First-principles data

formula  symmetry  system  theory  remark  result
TaSrF7  P2_1/m  (010) surface, d_slab = 7.2 Å  MS-PBEl  doubtful: it includes the strain energy of another functional's geometry  surface energy 0.1 J/m²
PdTiSi  Pnma  In on the Si site (In_Si), 1 out of 8  DFT-r2SCAN  -  substitution energy 2.1 eV